S on N's site next to Si on Al's site in wurtzite AlN (P63mc) (in its lowest form at each charge) was studied in DD-r2SCAN (remark: not checked against measurements), where its lowest principal value of the elastic dipole (positive if it expands the crystal) (charge 0) equals 13.4 eV, its middle principal value of the elastic dipole (positive if it expands the crystal) (charge 0) equals 17.7 eV and its highest principal value of the elastic dipole (positive if it expands the crystal) (charge 0) equals 22.8 eV.
Within DFT (PBEsol), the band of the O-H stretch of OH bonded to Hf and Si (one mode per cell) at the reacting site after the step Hf-O-H* + GaMe3 → Hf-O-GaMe2* + CH4 (earlier: HfCl4 binds at O-H and loses Cl as HCl, then H2O replaces the grafted group's Cl with OH, releasing HCl (three times)) on low-cristobalite SiO2(101) (single-silanol coverage: 4.9 nm⁻²) (cell area 1.6 nm²) (remark: not checked against measurements; the product may have lower forms; rough, from few k-points) is found to have an infrared intensity (per cell, summed over both in-plane directions) of 230 km/mol.
Within r2SCAN ΔSCF on r2SCAN+rVV10 geometries, a surface Ga atom (bonded to 4 O, and to 2 O of the adsorbate; 1.9 Å below the adsorbate-free surface's top heavy atom) beside the adsorbed product of the step OH* + HCOOH → O2CH* + H2O on hydroxyl-terminated beta-Ga2O3 (010) surface carrying 5.8 OH/nm² at terminal sites and 5.8 OH/nm² at bridging sites (at a coverage of 0.73/nm²) (remark: its lab check passed, but had no case like this; its calibration, in a metal, may not carry over; the product may have lower forms) is found to have a core-level Ga 2p3/2 binding energy (from the vacuum level of the adsorbate-free surface, calibrated to one measured line) of 1122.66 eV.
A Zn atom (bonded to 4 O; 3.91 Å from the defect) at interstitial H (charge -1; as H on metal; nearest metals Zn at 1.6 Å, Zn at 1.7 Å, Zn at 2.0 Å, Zn at 2.6 Å and Zn at 3.4 Å) in a-In-Zn-O (cation ratio In:Zn = 1:3) was studied in DFT (r2SCAN) (remark: not checked against measurements; a learned potential made the glass; usually not the lowest form at this charge; without the cell's charged background, about 0.2 eV higher per unit of positive charge; with the core hole its sign may differ), where its initial-state Zn 1s binding-energy shift (relative to its element's mean in the defect-free film) equals 0.27 eV and its initial-state Zn 1s binding-energy shift (relative to the same atom without the defect) equals 0.13 eV.
Ti on Si's site next to interstitial N in 4H-SiC (P63mc) (4H polytype, charge 0, Cs symmetry) was studied in PBEsol at r2SCAN's lattice, where its bond length N-C (at the defect) equals 1.347 Å.
Within r2SCAN+rVV10//rev-vdW-DF2, the reaction Ni(CH2CHCH2)2(g) + AlI3(g) + 5/2 H2(g) → NiAl(s) + 2 CH3CHCH2(g) + 3 HI(g) (remark: this method missed its lab check, putting depositions too far uphill) is found to have an electronic reaction energy of -0.23 eV, a reaction free energy with each gas at 1 bar (200 °C) of -0.70 eV, a reaction free energy with each gas at 1 bar (300 °C) of -0.82 eV and a reaction free energy with each gas at 1 bar (400 °C) of -0.93 eV.
a shorted capacitor of tetragonal (P4mm) PbTiO3 (001) on SrO-ended SrRuO3(001) and under Pt(001) (17 cation planes, TiO2-terminated, cubic perovskite SrRuO3 and fcc Pt electrodes strained to the film, abrupt single-domain model, P down, away from the top interface) was studied in r2SCAN+rVV10 (remark: not checked against measurements), where its out-of-plane strain in the film's middle (relative to the bulk at the same in-plane lattice) equals -2.2 % and its mean out-of-plane polar cation-anion offset in the bulk equals 0.41 Å.
Within DFT (r2SCAN), F segregant at the Ti-terminated Al(111)/TiN(111) coincidence interface (on the most open Al position, 1 solute per 0.90 nm², 13:12 surface-cell ratio, 16.1° in-plane rotation, TiN under -1.7% and -1.7% strain) (remark: not checked against measurements; an idealized interface, with no sites tried inside the TiN; the solute relaxes over 1 Å off that site) is found to have a segregation energy from its most stable form, off the lattice sites beside an empty Al site, in bulk Al (negative if bound) of -0.21 eV.
Within HSE06 on r2SCAN geometries, an In atom (neighbours O at 2.02, 2.09, 2.12, 2.19 and 2.21 Å; nearest metal In at 3.17 Å; 4.44 Å from the defect) at an O vacancy holding one H (charge 0; as H on metal; the missing O was bonded to 1 In and 2 Zn; nearest metals Zn at 1.6 Å, Zn at 2.0 Å, In at 2.1 Å, Zn at 3.8 Å and In at 4.0 Å) in InGaZnO4 in a low-density amorphous state at 5.24 g/cm³ (remark: not checked against measurements; a learned potential made the glass; it may ionize in a larger cell; this method's Ga and In couplings were 30 to 70% too small in two measured radicals; the isotropic part lacks core polarization; this form is never the stable one in HSE06) is found to have an isotropic ¹¹⁵In hyperfine coupling of 114 MHz, a principal ¹¹⁵In hyperfine value (smallest in size) of 112 MHz, a principal ¹¹⁵In hyperfine value (middle in size) of 113 MHz and a principal ¹¹⁵In hyperfine value (largest in size) of 115 MHz.
Fe_Si in Ti5Si3 (P6_3/mcm) was studied in optB86b-vdW on r2SCAN geometries (remark: not checked against measurements), where its solution energy (against bulk Fe and bulk Si) equals 2.20 eV.
The reaction Mn(en)* + 2 Cl* → Mn vacancy + MnCl2(en)(g) (en = ethylenediamine) at a top Mn atom (originally bonded to 5 Cl) on (10-14) facet of MnCl2 (1.58 nm² surface cell) was studied in RPBE//r2SCAN+rVV10 (remark: not checked against measurements), where its desorption energy of the etch product equals 0.53 eV.
Ti dopant on the C lattice site at the Shockley partial with 90° between its line and Burgers vector in C (Fd-3m) (Burgers vector 1/6⟨112⟩, line along ⟨110⟩, glide plane (111), core structure: glide set, with the double-period reconstruction, one defect per 10.1 Å of line) was studied in DFT (r2SCAN) (remark: this method missed its lab check in Si), where its binding energy to the dislocation (positive if they attract, charge 0) equals 4.06 eV and its binding energy to the dislocation (positive if they attract, charge -1) equals 5.11 eV.